DFT results

| Compound | System | Method | Remark | Result |
|---|---|---|---|---|
| a free-standing (100) film of 6 cation layers cut from rutile (P42/mnm) TiO2 | 2×2 cell, with 3 HCl taken up on each face per 54 Å² cell | r²SCAN+rVV10 | not checked against measurements; sensitive to the arrangement of H | avg. cation Bader charge, cation layer no. 1 from higher-vacuum-level surface 2.28 e; avg. cation Bader charge, cation layer no. 2 from higher-vacuum-level surface 2.35 e; avg. cation Bader charge, cation layer no. 3 from higher-vacuum-level surface 2.36 e; avg. cation Bader charge, cation layer no. 4 from higher-vacuum-level surface 2.36 e; avg. cation Bader charge, cation layer no. 5 from higher-vacuum-level surface 2.35 e; avg. cation Bader charge, cation layer no. 6 from higher-vacuum-level surface 2.28 e |
| a free-standing (001) film of 6 cation layers cut from polar orthorhombic (Pca21) HfO2 | polar axis c, with 2 NH3 taken up on each face per 26 Å² cell, faces named by its polarization as cut | r²SCAN+rVV10 | not checked against measurements; the film left that phase as it relaxed, and what it became depends on the search | cation Bader charge averaged over cation layer 1 (layer 1 at the positive polar face) 2.60 e; cation Bader charge averaged over cation layer 2 (layer 1 at the positive polar face) 2.64 e; cation Bader charge averaged over cation layer 3 (layer 1 at the positive polar face) 2.64 e; cation Bader charge averaged over cation layer 4 (layer 1 at the positive polar face) 2.64 e; cation Bader charge averaged over cation layer 5 (layer 1 at the positive polar face) 2.64 e; cation Bader charge averaged over cation layer 6 (layer 1 at the positive polar face) 2.60 e |